HSE06 ΔSCF on r2SCAN+rVV10 geometries predicts that a surface Si atom (bonded to 3 Si, and to F of the adsorbate; 2.0 Å below the adsorbate-free surface's top heavy atom) beside reacted BF3 (split into CH3BF2 (with CH3 from the slab, with no bond to the surface) and F (on Si)) on Si(111), with one CH3 on each top Si atom (coverage 0.87 per nm²) (remark: its lab check passed, but had no case like this; other products may be lower) has a BE(Si 2p3/2) relative to E_vac of the surface prior to adsorption (single-line experimental calibration) of 104.38 eV and a Si 2p3/2 core-level shift with respect to the substrate line of 1.23 eV.